DFT results

| crystal | system | functional | remark | total segregation energy divided by the number of antisite atoms (from substitutional sites in bulk CoSi2, negative if bound) [eV] |
|---|---|---|---|---|
| Si substituting for Co at the asymmetric 61.9° grain boundary (1 -5 5)/(-7 -1 1) (Σ17) in fluorite CoSi2 | lowest arrangement found, 1.98 antisite atoms per nm² | r²SCAN | not checked against measurements; a lower structure may exist | -0.72 |